Simulation summary

formula	symmetry	method	distance to the next valence band [eV]
Li₂IrO₃	C2/c	DFT (r2SCAN)	0.00